Simulation summary

Task: estimate the r2SCAN+rVV10 result for Ru on the Fe site (RuFe) (next to 4 B, 5 Co, 3 Fe and 3 Ni) in NiCo4Fe3B4 in Cm, no. 8 (1 out of 9).
Answer: DOS near E_F (about ±0.4 eV) 0.555 states/eV per atom, degree of spin polarisation around E_F -52.34 %, total spin moment per cell 38.04 μ_B and largest atomic spin magnetic moment 2.691 μ_B

Q: What does DFT (PBEsol) give for a (001)-oriented Al2La8Ge surface in C2/m, no. 12 (t_film = 13.4 Å)?
A: The specific surface energy is 1.0 J/m².